compound  system  method  result
HCl adsorbed on α-cristobalite SiO$_2$(101) with 4.9 Cl per nm²  coverage 0.61 per nm², intact  r2SCAN+rVV10  net Bader charge on the adsorbate -0.01 e; vacuum level shift on adsorption 0.05 eV
CH2CHC adsorbed on Ru(10-15)  -  rev-vdW-DF2  net Bader charge on the adsorbate -0.73 e; work function change on adsorption (one adsorbate per 1.35 nm²) -0.24 eV; highest harmonic wavenumber of the adsorbate 3035 cm-1